Ti12La14O45 (P1, No. 1) was studied in r²SCANh, where its theoretical energy gap equals 4.04 eV.
Within r2SCAN meta-GGA, IrCaSi3 (I4mm, No. 107) is found to have a magnetic moment of 0.00 Bohr magnetons per atom.
Within r²SCAN+rVV10, BeGeB22As24 (P-42m) is found to have a volume per atom of 14.1 Å3/atom.
Within strained cells' levels (r²SCAN, without spin-orbit coupling), BaCa4Se5 (R-3m) (temperature: 300, bands: hse06, carriers: holes, doping: 19) is found to have a hole deformation potential of 2.4 eV.